Calculated properties

| Crystal | Symmetry | Case | Functional | Theoretical band gap [eV] |
|---|---|---|---|---|
| Al2Se5 | I4/m | [100] axis strained uniaxially by +1% | DFT-HSE06 | 2.33 |
| AlAuSe2 | R-3m | - | M06-SX | 2.11 |